At the r²SCAN level, an isolated Tl impurity in alpha-V$_2$C shows a heat of solution of Tl of 5.08 eV, a heat of solution of Tl at saturation of 5.08 eV and a change of volume by one atom of Tl of 8.6 Å³.